Simulation summary

[r2SCAN meta-GGA] InGa6P5As2 (R3m), -1.5% uniaxial strain parallel to [11-20]: cell volume per atom = 21.5 Å³ per atom